[HSE06-D3//r2SCAN+rVV10] Hf(MeCp)2Me(OMe) adsorbed on amorphous SiO2 with 4.1 Si-CH3 per nm², molecular adsorbate, areal density 0.69 nm⁻² (remark: not checked against measurements; one small patch, and a learned potential made the glass): adsorption energy E_ads (negative = exothermic) = -0.87 eV